Calculated properties

Crystal & Symmetry & Case & Functional & Remark & Result \\
\hline
In9Ni2K & P6/mmm & cell and coordinates from the r²SCAN meta-GGA & r²SCAN + Boltzmann transport with a constant relaxation time & this method missed its lab check on Hall coefficients for a constant mean free path; a component's sign depends on the scattering that is assumed & low-field ordinary Hall constant at 295 K for a field applied along the a direction (positive if hole-like) 4.71 ×10⁻¹⁰ m³/C; initial slope dρ_H/dB of the ordinary Hall resistivity at 295 K for B ∥ c (negative if electron-like) 7.94 ×10⁻¹⁰ m³/C; ordinary RH at 295 K (low-field limit, directional average, negative if electron-like) 5.79 ×10⁻¹⁰ m³/C \\
CaNi2Si & P63/mmc & r2SCAN structure & HSE06 + Boltzmann transport with a constant relaxation time & the same calculation in r2SCAN missed its lab check on Hall coefficients for a constant mean free path; so anisotropic that a polycrystal's value can lie far from the mean & low-field ordinary Hall constant at 295 K for a field applied along the a direction (positive if hole-like) -1.71 ×10⁻¹⁰ m³/C; initial slope dρ_H/dB of the ordinary Hall resistivity at 295 K for B ∥ c (negative if electron-like) 1.11 ×10⁻¹⁰ m³/C; ordinary RH at 295 K (low-field limit, directional average, negative if electron-like) -0.770 ×10⁻¹⁰ m³/C \\
Ni13In9 & C2/m & r2SCAN structure, axes b < c < a & r²SCAN+SOC + Boltzmann transport with a constant relaxation time & the same calculation in r2SCAN missed its lab check on Hall coefficients for a constant mean free path & ordinary RH at 295 K (low-field limit, directional average, negative if electron-like) -0.658 ×10⁻¹⁰ m³/C \\
CaBe2Ge2-type Pd2SrSb2 & - & cell and coordinates from the r²SCAN meta-GGA & LAK + Boltzmann transport with a constant relaxation time & the same calculation in r2SCAN missed its lab check on Hall coefficients for a constant mean free path; so anisotropic that a polycrystal's value can lie far from the mean & low-field ordinary Hall constant at 295 K for a field applied along the a direction (positive if hole-like) 2.65 ×10⁻¹⁰ m³/C; initial slope dρ_H/dB of the ordinary Hall resistivity at 295 K for B ∥ c (negative if electron-like) -1.88 ×10⁻¹⁰ m³/C; ordinary RH at 295 K (low-field limit, directional average, negative if electron-like) 1.14 ×10⁻¹⁰ m³/C \\